We ran r2SCAN on the (10-10) surface of Rh2NiZn3 (P-3m1) (3.6 Å film) and found that its electronic DOS in a window of about ±0.2 eV centered on the Fermi energy is 1.184 states/eV per atom.
When the (001) surface of La2Mg (Cmcm, orthorhombic) (14.3 Å film) is calculated with PBEsol (remark: doubtful: the cells may differ in a second way, such as a distortion that only some of them made, so their differences needn't come from the stated change), the electronic DOS in a window of about ±0.2 eV centered on the Fermi energy is 1.188 states/eV per atom.
We ran LDA on the (110) surface of trimanganese silicide (Fm-3m, cubic) (7.9 Å film) and found that its electronic DOS in a window of about ±0.2 eV centered on the Fermi energy is 1.386 states/eV per atom, its spin polarisation in the vicinity of the Fermi level is 20.06 % and its highest spin magnetic moment among all atomic sites is 1.704 Bohr magnetons.
We ran PBEsol on the (110) surface of GaRhFeRu (F-43m, cubic) (8.4 Å film) and found that its electronic DOS in a window of about ±0.2 eV centered on the Fermi energy is 0.919 states/eV per atom, its spin polarisation in the vicinity of the Fermi level is 21.56 % and its highest spin magnetic moment among all atomic sites is 3.020 Bohr magnetons.
We ran PBEsol on the (110) surface of dysprosium arsenate (I41/amd, tetragonal) (5.0 Å film) and found that its electronic DOS in a window of about ±0.2 eV centered on the Fermi energy is 1.316 states/eV per atom, its spin polarisation in the vicinity of the Fermi level is -100 % and its highest spin magnetic moment among all atomic sites is 4.811 Bohr magnetons.
When the (110) surface of ZnPd2Sc3 (P4/mmm, tetragonal) (9.3 Å film) is calculated with HSE06, the electronic DOS in a window of about ±0.2 eV centered on the Fermi energy is 0.579 states/eV per atom.
When RuTa5 (C2/m, monoclinic) is calculated with r2SCAN+rVV10, the electronic DOS in a window of about ±0.2 eV centered on the Fermi energy is 0.672 states/eV per atom.
We ran LDA on the (110) surface of GaRuMg (I4mm, tetragonal) (13.5 Å film) and found that its electronic DOS in a window of about ±0.2 eV centered on the Fermi energy is 0.611 states/eV per atom.
We ran PBEsol on the (10-11) surface of Mn6Nb7 (R-3m, rhombohedral) (12.6 Å film) and found that its electronic DOS in a window of about ±0.2 eV centered on the Fermi energy is 1.313 states/eV per atom, its spin polarisation in the vicinity of the Fermi level is 10.84 % and its highest spin magnetic moment among all atomic sites is 3.171 Bohr magnetons.
When a slab cut parallel to the (100) plane of Au4BaAs2 (about 12 Å thick (on the ordered crystal's own axes), with Ag for the outermost Au) is calculated with r2SCAN, the electronic DOS in a window of about ±0.2 eV centered on the Fermi energy is 0.227 states/eV per atom.
When the (001) surface of AuZr8 (I4/mmm, tetragonal) (8.4 Å film) is calculated with r2SCAN, the electronic DOS in a window of about ±0.2 eV centered on the Fermi energy is 0.919 states/eV per atom.
We ran HSE06 on the (110) surface of In4MgCa3 (P4/mmm, tetragonal) (7.9 Å film) (remark: doubtful: the cell's symmetry or starting geometry may have kept it from a lower structure) and found that its electronic DOS in a window of about ±0.2 eV centered on the Fermi energy is 0.496 states/eV per atom.
When the (110) surface of ZnCa (Pm-3m, cubic) (5.1 Å film) is calculated with HSE06, the electronic DOS in a window of about ±0.2 eV centered on the Fermi energy is 0.645 states/eV per atom.
When the (100) surface of Ag2Ba4O (P21/m, monoclinic) (14.6 Å film) is calculated with PBEsol, the electronic DOS in a window of about ±0.2 eV centered on the Fermi energy is 0.696 states/eV per atom.
When TaRh2Ga (P4/mmm) is calculated with HISS+SOC, the electronic DOS in a window of about ±0.2 eV centered on the Fermi energy is 0.360 states/eV per atom and the Fermi-surface average of v_F is 7.651 10⁵ m/s.
We ran r2SCAN on SrY4Rh5 (P4/mmm) (remark: doubtful) and found that its electronic DOS in a window of about ±0.2 eV centered on the Fermi energy is 0.472 states/eV per atom.
We ran HSE06 on the (100) surface of Ru2HfSi2 (I4/mmm, tetragonal) (4.0 Å film) and found that its electronic DOS in a window of about ±0.2 eV centered on the Fermi energy is 0.632 states/eV per atom.
When the (100) surface of MgCaBa6 (I4/mmm, tetragonal) (9.5 Å film) is calculated with r2SCAN, the electronic DOS in a window of about ±0.2 eV centered on the Fermi energy is 1.465 states/eV per atom.
We ran HSE06 on Rh2NpGe2 (I4/mmm, tetragonal) and found that its electronic DOS in a window of about ±0.2 eV centered on the Fermi energy is 0.327 states/eV per atom, its spin polarisation in the vicinity of the Fermi level is 8.18 % and its highest spin magnetic moment among all atomic sites is 3.820 Bohr magnetons.
When the (10-10) surface of Ag2RhMg6 (P-3m1, trigonal) (8.0 Å film) is calculated with r2SCAN (remark: doubtful), the electronic DOS in a window of about ±0.2 eV centered on the Fermi energy is 0.456 states/eV per atom.
We ran MS0 on the (10-10) surface of YGa3Al2 (P-3m1) (15.7 Å film) and found that its electronic DOS in a window of about ±0.2 eV centered on the Fermi energy is 0.338 states/eV per atom.
When the (10-10) surface of VCaGe3 (P63/mmc, hexagonal) (21.3 Å film) is calculated with LDA, the electronic DOS in a window of about ±0.2 eV centered on the Fermi energy is 0.369 states/eV per atom.
We ran HSE06 on the (10-10) surface of NbAlC2 (R-3m, rhombohedral) (9.0 Å film) and found that its electronic DOS in a window of about ±0.2 eV centered on the Fermi energy is 0.236 states/eV per atom.
We ran PBEsol on the (110) surface of ZnCu5Mg4 (P4/mmm, tetragonal) (8.7 Å film) and found that its electronic DOS in a window of about ±0.2 eV centered on the Fermi energy is 0.387 states/eV per atom.